Crystal & Space group & System & Method & Φ$_{Bn}$ at the GaN(10$\bar{1}$0) interface (r2SCAN+rVV10, HSE06 band edges) [eV] & p-type Schottky barrier height on GaN(10$\bar{1}$0) (r2SCAN+rVV10 with HSE06 band edges) [eV] \\
\hline
orthorhombic Ti$_3$N$_2$ & Immm & partner: GaN(10-10) & r2SCAN+rVV10 with HSE06's edges & 1.47 & 1.78 \\